rev-vdW-DF2//r2SCAN+rVV10 gives the reaction [C4H11O2Si]* + Mo(CO)6 → [C4H11O2Si]Mo(CO)5* + CO at a full inhibitor layer of butyltrihydroxysilane (bound by Si(nBu)(OH)3 + H* → SiC4H11O2* + H2O; 2.8 per nm²), less one molecule per cell, on amorphous SiO₂ with 4.1 OH/nm² (supercell area of 1.45 nm²) (remark: not checked against measurements; one patch of a glass that a learned potential made; the slab has a lower form) a transition-state energy (relative to the separated reactants) of 0.72 eV, an activation barrier (from the adsorbed state) of 1.38 eV, a reaction energy (from the separated reactants to the adsorbed products) of 0.30 eV and a reaction energy (from the separated reactants to the separated products) of 0.30 eV.